[rev-vdW-DF2//r2SCAN+rVV10] clean a-InGaZnO₄ slab, reaction N2H4 → NHNH2* + H* (dissociative adsorption), 1.16 nm² cell (remark: not checked against measurements; one patch of a glass that a learned potential made): reactant adsorption energy (negative if bound) = -1.94 eV, ΔE from reactants at infinite separation to product = -1.19 eV, ΔE_rxn relative to the separated reactants, best site found = -1.69 eV
[ωB97X-D3(BJ)] homogeneous gas-phase protolytic reaction between Ga(CH₃)(NH₂)₂ and NH₃ producing Ga(NH₂)₃ and CH₄: entropy of the singlet transition state relative to the separated reactants at 298 K and 1 bar = -150.9 J/(mol K), zero-point energy correction to the activation enthalpy from separated reactants (singlet pathway) = -4.2 kJ mol⁻¹
[DFT-r2SCAN] O interstitial defect in amorphous In₂O₃, mean over sites (remark: a learned potential made the glass; not checked against measurements, and a related check on crystals missed; the RPA puts such levels lower in energy): E_CBM - E(0/−2) = 0.53 eV
[r2SCAN on HSE06 geometries] wurtzite GaN (P63mc), F on N's site next to Fe on Ga's site, charge +2, spin 5/2, about Cs symmetry: integrated spin density summed over all F sites = 0.07 electrons, integrated spin density summed over all Fe sites = 4.00 electrons, integrated spin density summed over all Ga sites = 0.12 electrons, integrated spin density summed over all N sites = 0.81 electrons
[rev-vdW-DF2] reaction Ir(CH2CHCHCH2)(Cp)* → Ir(Cp)* + CH2CHCHCH2* on Ir(211) precovered with 7.7 O per nm², 1.82 nm² cell (remark: this method missed its lab check on clean surfaces' barriers): activation energy from the adsorbed reactant = 0.77 eV, E_TS relative to the gas-phase reactant = -1.56 eV, ΔΔE_TS (covered − clean, each vs. gas phase) = 2.74 eV
[DFT-r2SCAN] amorphous In-Ga-Zn oxide (In:Ga:Zn = 3:1:1), O atom (bonded to 2 In and 1 Ga; 3.05 Å from the defect) at an O vacancy holding one H (charge +1; as H on metal; the missing O was bonded to 4 In; nearest metals In at 2.1 Å, In at 2.2 Å, In at 2.6 Å, In at 2.6 Å and In at 3.7 Å) (remark: such values missed their lab check; a learned potential made the glass): nuclear quadrupole coupling constant C_Q of ¹⁷O = 4.65 MHz, asymmetry parameter η of the electric field gradient tensor = 0.88
[DFT-r2SCAN] Sb-doped Σ13 (510)[001] symmetric tilt grain boundary in bcc Mo, one solute atom per 0.76 nm² (remark: only its sign was checked against measurements): free-surface minus interface segregation energy per solute atom (Rice-Wang, negative = embrittling), with the most stable site on either fracture surface = -2.41 eV, change in ideal work of separation per area, solute in its most stable free-surface site on either side = -0.51 J/m2
[harmonic transition-state theory on RPBE//rev-vdW-DF2] SiBrCH₃(ads) → SiCH₃(ads) + Br(ads) on C54-TiSi₂(131) (Si/Ti termination, a < b < c): log10 of the forward rate coefficient in s⁻¹ at 200 °C = 11.6, log10 of the forward rate coefficient in s⁻¹ at 300 °C = 11.7, log10 of the forward rate coefficient in s⁻¹ at 400 °C = 11.7, log₁₀(k_−1/s⁻¹), reverse step, per site with θ = 1 for each reacting adsorbate, T = 300 °C = 2.3
[HSE06 on r2SCAN geometries] amorphous Ga-Zn oxide (Ga:Zn = 1:5), Zn atom (neighbours O at 1.93, 1.93 and 2.00 Å; nearest metal Ga at 2.83 Å; 2.03 Å from the defect) at an O vacancy (charge +1; the missing O was bonded to 1 Ga and 3 Zn; nearest metals Ga at 1.7 Å, Zn at 2.0 Å, Zn at 2.6 Å, Zn at 2.8 Å and Ga at 3.2 Å) (remark: not checked against measurements; a learned potential made the glass; the isotropic part lacks core polarization; this form is never the stable one in HSE06): isotropic part of the ⁶⁷Zn hyperfine interaction = 108 MHz, smallest-magnitude principal value of the ⁶⁷Zn hyperfine tensor = 98.0 MHz, principal ⁶⁷Zn hyperfine coupling constant of intermediate magnitude = 101 MHz, ⁶⁷Zn hyperfine coupling A_zz (largest-magnitude principal value) = 124 MHz
[DFT-r2SCAN] cubic cobalt disilicide (Fm3̄m, no. 225), interstitial F (Fᵢ), most stable site, F next to 2 Si, host Co displaced off the lattice sites: lowest of the three local vibrational mode energies of F (host atoms fixed) = 26 meV, second-lowest of the three local vibrational mode energies of F (host atoms fixed) = 26 meV, highest vibrational mode energy ħω of F (host atoms fixed) = 38 meV
[r2SCAN molecular dynamics] pristine MgO(100), recoil ejection of Mg from the surface, kick 25° from the outward normal at a random open azimuth to the Mg atom, which has 5 Mg-O bonds to the surface and lies 0.04 Å below the highest atom, 1.41 nm² cell at 0 K, one trajectory after a recoil of 16.2 eV: elevation of Mg relative to its starting height at an elapsed time of 49.93 fs = 3.53 Å, elevation of Mg relative to its starting height at an elapsed time of 64.07 fs = 4.04 Å, elevation of Mg relative to its starting height at an elapsed time of 80.22 fs = 4.50 Å, elevation of Mg relative to its starting height at an elapsed time of 102.54 fs = 5.00 Å
[DFT-r2SCAN] indium(III) arsenide, Gd substitutional on In (Gd_{In}), neutral (remark: the host's gap nearly or wholly closes in this functional): isotropic on-site force constant of Gd = 9.2 eV/Å²